Q: What does DFT-PBEsol give for the (110) facet of Ga2PSb (I-42d, No. 122) (4.1 Å film)?
A: The E_vac − E_CBM is 3.78 eV.

Q: What does HISS give for the (100) facet of Cs2SnBr4I2 (I4/mmm, No. 139) (11.9 Å film)?
A: The E_vac − E_CBM is 4.84 eV.

Q: What does PBEsol+D3 give for the (010) facet of CdSiPAs (Cc, No. 9) (4.1 Å film)?
A: The E_vac − E_CBM is 4.43 eV.

Q: What does PBEsol+D3(BJ) give for the (001) facet of barium tellurate (BaTeO4) (P2_1/c, No. 14) (13.5 Å film)?
A: The E_vac − E_CBM is 2.78 eV.

Q: What does DFT-PBEsol give for a (100) film of AgZn2GaS4 (about 11 Å thick ({110} on the underlying tetragonal axes), with Te for the outermost S)?
A: The E_vac − E_CBM is 4.33 eV.

Q: What does HISS give for the (001) facet of RbCdGeAs2 (P-1, No. 2) (12.2 Å film)?
A: The E_vac − E_CBM is 2.76 eV.

Q: What does DFT-PBEsol give for the (100) facet of In2Se5 (I4/m, No. 87) (10.9 Å film)?
A: The E_vac − E_CBM is 4.66 eV.

Task: estimate the DFT-r2SCAN result for the (11-20) surface of Sr2AsCl (R-3m) (11.1 Å film).
Answer: E_vac − E_CBM 2.43 eV